HSE12 predicts that the (010) surface of Ga4NP2As (Cm) (5.6 Å film) has a calculated band gap of 1.59 eV.

HSE gives a (100)-oriented film of CaZn2AlSi (t_film ≈ 12 Å, surface ∥ parent {100}_tet) a calculated band gap of 0.00 eV.

r²SCAN predicts that K7NaO4 (Imm2) has a calculated band gap of 1.06 eV.

r²SCAN+SOC gives Mg2Pt(1 0 1) (I4/mcm) (thickness t = 6.3 Å) a calculated band gap of 0.00 eV.